Computed values

monoclinic C4 O3 Zr8 (space group C2/m, monoclinic) by DFT-r2SCAN -> surface energy of the lowest termination of the easiest face 1.55 J/m², work function of the lowest termination of the easiest face 2.94 eV